Computed values

tetragonal WNi3Zn2 (101) surface (P4/mmm), 5.1 Å thick | MS0 | computed bandgap energy: 0.00 eV
rhombohedral Cu4GaTe5 (11-20) surface (R3m), 4.2 Å thick | DFT (r2SCAN) | computed bandgap energy: 0.00 eV
CdCN2 (R-3m), (10-10) surface, 5.1 Å film | HISS | computed bandgap energy: 0.27 eV
Ta3Mo (P21/m) | mBEEF | computed bandgap energy: 0.00 eV